{"compound": "Mg2PbHg4Te7", "space_group": "R3m", "method": "LDA", "theoretical smallest direct gap [eV]": 0.293}
{"compound": "C8H4N2", "space_group": "P21/c", "system": "at 3 GPa", "method": "GW (G₀W₀@r2SCAN)", "theoretical smallest direct gap [eV]": 5.103}
{"compound": "InGa3Al2N6", "space_group": "C222, No. 21", "method": "r²SCAN", "theoretical smallest direct gap [eV]": 2.241}
{"compound": "ordered Zr0.75Ti0.25S2", "space_group": "R-3m, No. 166", "system": "under an applied pressure of 2 GPa", "method": "HSE06+D3", "theoretical smallest direct gap [eV]": 1.069}
{"compound": "SiSe2", "space_group": "Ibam, No. 72", "system": "under an applied pressure of 2 GPa", "method": "HSE06+D3", "theoretical smallest direct gap [eV]": 2.895, "median energy of the optical transitions [eV]": 7.280}
{"compound": "Nb2MoO8", "space_group": "Cmm2, No. 35", "system": "under an applied pressure of 2.5 GPa", "method": "GW (G₀W₀@r2SCAN)", "theoretical smallest direct gap [eV]": 2.905}
{"compound": "ordered Rb0.5K0.5ScS2", "space_group": "P-6m2, No. 187", "method": "PBEsol", "theoretical smallest direct gap [eV]": 2.482}
{"compound": "Cd5HgS3Te3", "space_group": "Cm, No. 8", "system": "biaxially strained by +1.6% in the (001) plane, cell otherwise fixed", "method": "PBEsol", "theoretical smallest direct gap [eV]": 0.192}